Simulation summary

wurtzite AlN [P63mc, hexagonal], O_{N}–S_{N} complex, charge +1, spin 1/2, about C1 symmetry, nucleus: N with 4 Al at 1.86 to 1.90 Å, 1.86 Å from the atom with the most spin by DD-PBE0 on HSE06 geometries (remark: this charge is never the stable one) => isotropic ¹⁴N hfcc 27.8 MHz, ¹⁴N dipolar HFCC A_dip (A∥ = A_iso + 2A_dip) 2.45 MHz, ¹⁴N quadrupole coupling constant e²qQ/h -0.43 MHz, atomic spin population (Voronoi partitioning) 0.054 electrons